Relaxed structures from a DFT study of the gas-phase ligand exchange WH3(O)F + AlH3 → WH4(O) + AlH2F

They can include metastable forms and fragments. Learned potentials proposed many of the starting structures.

The products' complex (1 Al, 1 F, 6 H, 1 O and 1 W atoms, singlet), relaxed in ωB97X-D3(BJ):
10
pbc="F F F"
W -0.039 -0.537 0.769
F 0.52 0.259 -2.817
H 0.147 -2.129 1.35
H 1.381 -1.328 0.271
H -0.712 -0.793 2.314
O -1.194 -0.323 -0.547
Al -0.241 0.934 -1.517
H 0.955 0.719 -0.08
H -0.001 0.814 1.803
H -0.817 2.385 -1.546

The reactants' complex (1 Al, 1 F, 6 H, 1 O and 1 W atoms, singlet), relaxed in ωB97X-D3(BJ):
10
pbc="F F F"
W -0.593 -0.766 -0.102
F -2.177 -0.635 0.848
H -0.744 -1.892 -1.344
H -0.899 -0.193 -1.653
H -0.527 -2.444 0.222
O 1.128 -0.463 0.042
Al 1.151 1.381 0.452
H 1.731 2.22 -0.749
H 1.5 1.581 1.98
H -0.569 1.21 0.306

The reactants' complex (1 Al, 1 F, 6 H, 1 O and 1 W atoms, singlet), relaxed in ωB97X-V:
10
pbc="F F F"
W -0.596 -0.761 -0.103
F -2.186 -0.628 0.834
H -0.752 -1.895 -1.338
H -0.899 -0.192 -1.655
H -0.54 -2.439 0.226
O 1.129 -0.46 0.043
Al 1.169 1.384 0.456
H 1.736 2.232 -0.747
H 1.502 1.592 1.986
H -0.563 1.167 0.298
